{"formula": "amorphous SiOCN with 11% H (modelled as Si40O40N18C10H14)", "case": "reaction Si-N + H2 → Si-H + H-N of one molecule with one Si-N bond, mean over 3 typical bonds", "xc": "PBE0-D3(BJ) on r2SCAN+rVV10 geometries", "remark": "the same calculation in r2SCAN+rVV10 missed its lab check on reaction energies; the glass is a bond-switching model; at some sites the attacked bond doesn't fully break", "ΔE_rxn (vs. free molecule + empty glass, negative = favourable) [eV]": 1.59}
{"formula": "amorphous InGaZnO4 quenched at 3 K/ps", "case": "O atom (neighbours Ga at 1.94 Å (which has 5 O), In at 2.08 Å (5 O), In at 2.20 Å (6 O), In at 2.24 Å (6 O)), sample 4, generated by quenching, no defect introduced", "xc": "HSE06 ΔSCF on r2SCAN geometries", "remark": "not checked against measurements; a learned potential made the glass", "O 1s core-level binding energy shift relative to the O average in the defect-free film [eV]": 0.23}
{"formula": "amorphous gallium-zinc oxide (1:5 Ga:Zn)", "case": "Zn atom (bonded to 4 O; 3.62 Å from the defect) at an O vacancy (charge 0; the missing O was bonded to 2 Ga and 1 Zn; nearest metals Ga at 1.4 Å, Ga at 1.6 Å, Zn at 1.7 Å, Zn at 3.3 Å and Zn at 3.4 Å)", "xc": "HSE06 on r2SCAN geometries", "remark": "such values missed their lab check; a learned potential made the glass", "QCC C_Q for Zn-67 [MHz]": 23.4}
{"formula": "(101)-oriented α-cristobalite SiO2 with 4.9 single surface silanol groups per square nanometer", "case": "etch step (*O)3Ti(OH) + HF(g) → (*O)3TiF + H2O(g) (HF replacing OH; Ti in place of the reacting Si atom), 1.63 nm² surface cell", "xc": "rev-vdW-DF2//r2SCAN+rVV10", "remark": "r2SCAN+rVV10 missed its lab check on barriers; a higher saddle may lie on the way; the saddle covers only a later part of the step", "ΔE‡ relative to the initial state of the path [eV]": 0.11, "transition state energy ETS referenced to the free reactants [eV]": -0.86, "effective barrier (largest energy rise from an earlier to a later state along the pathway, including desorption) [eV]": 0.67}
{"formula": "acetic acid adsorbed on bare Ge(100), with buckled dimers (p(2×2))", "case": "molecular adsorption, coverage 0.78 nm⁻²", "xc": "ωB97M-V//r2SCAN+rVV10", "remark": "the same calculation in r2SCAN+rVV10 missed its lab check", "adsorption energy E_ads (negative = exothermic) [eV]": -1.01}
{"formula": "IrAl", "sg": "Pm-3m", "case": "freestanding 0.96-nm-diameter nanowire oriented along the [111] direction, 28 atoms/cell, cell formula Al14Ir14, 300 K, I ∥ wire axis", "xc": "PBEsol on rescaled r2SCAN geometries", "remark": "not checked against measurements; functionals differ widely on its moments; the k-mesh may miscount a channel; very sensitive to the Fermi level", "ballistic quantum conductance at ΔEF = -0.2 eV [G₀]": 4.92, "ballistic quantum conductance at ΔEF = -0.1 eV [G₀]": 6.42, "ballistic quantum conductance at ΔEF = +0.1 eV [G₀]": 3.33, "ballistic quantum conductance at ΔEF = +0.2 eV [G₀]": 4.01}
{"formula": "AlN(10-10), outermost Al atoms each bonded to one NH2, outermost N atoms each bonded to one H", "case": "reaction N-AlCl2* + N2H4 → N-AlCl(NHNH2)* + HCl (co-reactant's ligand exchange; following N-H* + AlCl3 → N-AlCl2* + HCl; the grafted Al is bonded to one N and two NH2 of the surface), 0.93 nm² surface cell", "xc": "ωB97M-V//r2SCAN+rVV10", "remark": "r2SCAN+rVV10 missed its lab check on barriers; a higher saddle may lie on the way", "Ea from the adsorbed state [eV]": 0.91, "relative energy of the transition state (zero = separated reactants) [eV]": 0.26, "reverse activation energy from an intermediate [eV]": 0.68, "overall reaction barrier, maximum energy rise from any state to a subsequent state, including product desorption [eV]": 1.93}
{"formula": "amorphous In-Ga-Zn-O (In:Ga:Zn = 10:1:1)", "case": "O atom (bonded to 3 In; 3.53 Å from the defect) at an O vacancy holding one H (charge -1; as H on metal; the missing O was bonded to 3 In; nearest metals Ga at 1.6 Å, In at 2.1 Å, In at 2.1 Å, In at 2.2 Å and In at 3.9 Å)", "xc": "HSE06 on r2SCAN geometries", "remark": "such values missed their lab check; a learned potential made the glass; it may ionize in a larger cell; metals trap two of the electrons, and in HSE06 such forms are almost never as stable as charge +1", "C_Q (e²qQ/h) of ¹⁷O [MHz]": -4.72}